Calculated properties

ωB97M-V//r2SCAN+rVV10 with a CCSD(T) cluster correction run on H/Ge(001)-(2×1), reaction GeH3SiH3(g) + H* → GeH3* + SiH4(g) (exchange with a surface group; the molecule's Ge atom gives one of its own H atoms to the leaving group, and takes the surface's) at a surface Ge atom, 2.56 nm² cell (remark: not checked against measurements; the saddle covers only part of the step) finished: activation barrier relative to the adsorbed state = 1.64 eV, ΔETS with reactants at infinite separation as reference = 1.13 eV, Ea,rev (from adsorbed products) = 1.89 eV, overall activation energy, largest rise from any state to a later one, with desorption included = 1.64 eV
r2SCAN on HSE06 geometries run on ordered Hf0.5Zr0.5O2 in Pc, complex of a W-on-Hf substitution and a Mg-on-Hf substitution (WHf–MgHf), polar orthorhombic phase, Hf and Zr in alternate (001) planes, charge +1, spin 1/2, about C1 symmetry, nucleus: O with 2 Zr at 2.06 to 2.18 Å, 1 Hf at 2.07 Å and 1 Mg at 2.38 Å, 2.81 Å from the atom with the most spin (remark: in a test radical the isotropic part was over 25% off the all-electron value) finished: a_iso(¹⁷O) = -6.66 MHz, ¹⁷O anisotropic hfi parameter (A∥ − a)/2 = -4.92 MHz
r2SCAN run on monoclinic ZrO2, complex of a Mg-on-Zr substitution and a Cl-on-O substitution (MgZr–ClO), charge -1, on the O site with 3 Zr at 2.05 to 2.16 Å finished: Bader charge of one Zr atom 4.2 Å from the defect center = 2.65 e
r2SCAN+rVV10 run on m-phase HfO2 (P21/c) containing scandium at 12.5% and molybdenum at 6.25% of all cations, stress-free, one quasi-random Hf26Sc4Mo2O64 cell finished: mean BEC of Sc = 3.99 e, mean BEC of Hf = 5.20 e, mean BEC of Mo = 6.28 e, mean BEC of O = -2.56 e
PBEsol run on Mo in Im-3m, W randomly substituted for Mo, 25.0 per 100 lattice sites finished: density of states at the Fermi level = 0.53 states/(eV atom)
RPBE//rev-vdW-DF2 run on Al(C2H5)(dmap) adsorbed on Al/Cu-terminated η2-CuAl(001) (axes b < c < a), dmap: 1-dimethylamino-2-propoxide (remark: the same calculation in rev-vdW-DF2 missed its lab check) finished: formation energy (reference states: Al(s), CH4(g), H2O(g), NH3(g), H2(g)) = 5.76 eV
LAK on r2SCAN geometries run on non-crystalline In–Ga–Zn oxide with [In]:[Ga]:[Zn] = 2:1:2, O atom (bonded to 1 In, 1 Ga and 2 Zn; 3.54 Å from the defect) at an O vacancy with one H 2.2 Å away (charge -1; as H on metal; the missing O was bonded to 2 In and 1 Zn; the metals nearest to the vacant site are Zn at 1.7 Å, In at 2.0 Å, In at 2.4 Å, Zn at 2.9 Å and Ga at 3.5 Å) (remark: such values missed their lab check; a learned potential made the glass; metals trap two of the electrons, and in HSE06 such forms are almost never as stable as charge +1) finished: ¹⁷O quadrupole coupling C_Q (eQV_zz/h) = -2.10 MHz
HSE06 ΔSCF on r2SCAN+rVV10 geometries run on hydroxylated wurtzite ZnO(0001) surface with 5.6 OH per nm² in bridge sites, Cl atom (in Cl2HSi; bonded to Si; Cl-Si 2.04 Å) of reacted SiHCl3 (split into Cl2HSi (on O) and Cl (on Zn)), coverage 0.92 per nm² (remark: not checked against measurements; the slab has an unscreened polarization field; other products may be lower) finished: Cl 2p3/2 XPS chemical shift referenced to the Cl atom bonded to Si in the free SiHCl3 molecule = -3.18 eV